DFT (r2SCAN) run on amorphous multicomponent oxide with In, Ga and Zn cations in a mole ratio of 2:1:3, Zn atom (bonded to 3 O; to 4 O without the defect; 1.98 Å from the defect) at an O vacancy holding one H (charge -1; as H on metal; the missing O was bonded to 1 In and 3 Zn; nearest metals In at 1.6 Å, Zn at 2.0 Å, Zn at 2.0 Å, Zn at 2.2 Å and Zn at 3.1 Å) (remark: such values missed their lab check; a learned potential made the glass; it may ionize in a larger cell; metals trap two of the electrons, and in HSE06 such forms are almost never as stable as charge +1) finished: C_Q (e²qQ/h) of ⁶⁷Zn = -11.8 MHz, EFG asymmetry parameter η = 0.76
r2SCAN + one-dimensional multiphonon theory with HSE06 coupling run on monoclinic zirconium dioxide, As dopant on an O site (AsO), on the O site with 3 Zr neighbours at a mean 2.09 Å, net spin 1 μB at charge +2 and 0 μB at charge +1 (remark: it has rearranged away from the named sites; one charge is never the lowest (negative U); other routes probably dominate; depends on where the coupling is taken; such values missed their lab check badly, and real capture can be far faster) finished: electron capture cross section by direct multiphonon emission at 300 K for the defect in charge state +2 = 1.1e-19 cm²
PBEsol ΔSCF on r2SCAN+rVV10 geometries run on zinc-blende ZnS(110) surface with one H2S for every top-layer Zn, a third of them dissociated into SH and H, F atom (in F5W; bonded to W; F-W 1.88 Å) of the adsorbed product of the step S-H* + WF6 → S-WF5* + HF, coverage 0.82 per nm² (remark: its lab check passed, but had no case like this; the surface is metastable, as it has a lower form; the product may have lower forms; less sure, as electrons probably drifted into a level that the hole pulls down) finished: binding energy Eb of the fluorine 1s level with respect to the vacuum level of the surface without adsorbates (calibrated to one measured line) = 689.16 eV
r2SCAN+rVV10 run on freestanding ZnO thin film with (0001) orientation and 6 cation layers derived from the wurtzite structure (P63mc), 2×2 cell, with 3 × (F⁻ added on the positive face and H⁺ added on the negative face) per 36 Å² cell (remark: not checked against measurements) finished: cation interlayer distance d_1,2, counted from the positive polar face = 2.710 Å, cation interlayer distance d_2,3, counted from the positive polar face = 2.644 Å, cation interlayer distance d_3,4, counted from the positive polar face = 2.639 Å, cation interlayer distance d_4,5, counted from the positive polar face = 2.639 Å, cation interlayer distance d_5,6, counted from the positive polar face = 2.645 Å
PBEsol on r2SCAN geometries run on Nb2N (P-31m), Ca migration by the vacancy mechanism, on Nb's site, paired with a vacancy of Nb (remark: the same calculation in r2SCAN missed its lab check) finished: extrinsic diffusion activation energy (fixed vacancy concentration) = 3.27 eV
r2SCAN on HSE06 geometries run on Ge (germanium), Bi–S defect pair (BiGe–SGe), at the measured lattice, charge 0, spin 1/2, about Cs symmetry, nucleus: S with 3 Ge at 2.31 to 2.67 Å, part of the defect, 2.67 Å from the atom with the most spin (remark: this charge is never the stable one; sensitive to the k-mesh) finished: quadrupole coupling constant (QCC) eQV_zz/h for sulfur-33 = 22.3 MHz, ∫(ρ↑ − ρ↓) dV over the atom's Voronoi cell = 0.132 electrons
r2SCAN+rVV10 on r2SCAN geometries run on Ir atom dissolved interstitially in amorphous MgAl2O4, charge 0, mean over cells (remark: not checked against measurements; a learned potential made the glass; a lower path may be missing) finished: barrier for 10 Å migration out of its deepest site = 2.56 eV
PBEsol ΔSCF on r2SCAN+rVV10 geometries run on OH-terminated m-HfO2(001) (7.6 bridging OH nm⁻²), C atom (in C7H11HfN; bonded to H, 2 C and Hf; one of 5 alike) of the adsorbed product of the step O-H* + O-Hf(C5H5)(NMe2)2* → (O)2Hf(C5H5)(NMe2)* + HNMe2 (earlier: HfCp(NMe2)3 binds at O-H and loses NMe2 as HNMe2), coverage 0.95 per nm² (remark: its lab check passed, but had no case like this; the product may have lower forms) finished: binding energy Eb of the carbon 1s level with respect to the vacuum level of the surface without adsorbates (calibrated to one measured line) = 289.82 eV
HSE06 on r2SCAN geometries run on amorphous Ga-Zn oxide (Ga:Zn = 5:1), Ga atom (bonded to 4 O; 3.12 Å from the defect) at interstitial H (charge -1; as H on metal; nearest metals Zn at 1.7 Å, Ga at 1.7 Å, Zn at 2.8 Å, Ga at 3.1 Å and Ga at 3.1 Å) (remark: such values missed their lab check; a learned potential made the glass; usually not the lowest form at this charge; the sign means little, as η is near 1) finished: ⁷¹Ga quadrupolar coupling constant C_Q = 18.6 MHz
r2SCAN+rVV10 run on antipolar Pbca phase of ZrO2 with uncompensated oxygen vacancies at 3.12% of the oxygen sites, clamped to the polar phase's (001) plane at -2% biaxial strain, in its own lowest orientation, Zr32O62 cell (remark: not checked against measurements) finished: minimum pseudocubic lattice parameter = 4.962 Å, second-longest pseudocubic lattice parameter = 5.163 Å, largest pseudocubic lattice parameter = 5.260 Å
transition-state theory on RPBE with r2SCAN+rVV10's prefactor run on a single Pt adatom on Cu(110) under 1.5% of biaxial compression (remark: not checked against measurements) finished: k_hop,2 per path, second-easiest direction (T = 25 °C) = 9.6e-18 s⁻¹, k_hop,2 per path, second-easiest direction (T = 100 °C) = 7.7e-12 s⁻¹, k_hop,2 per path, second-easiest direction (T = 250 °C) = 4.2e-05 s⁻¹, k_hop,2 per path, second-easiest direction (T = 400 °C) = 0.23 s⁻¹
HISS run on interstitial O near the interface of amorphous HfO2 on amorphous In2O3, 0.0 Å into the amorphous HfO2 from interface 1, bonded to 1 Hf + 2 O at charge +2, bonded to 2 Hf + 1 In at charge -2 (remark: one site in one model; a metastable level in HSE06; not converged with the cell's size; the same calculation in HSE06 missed its lab check) finished: 0/-1 trap level above the valence band edge of amorphous In2O3 = 2.92 eV, -1/-2 trap level above the valence band edge of amorphous In2O3 = 1.81 eV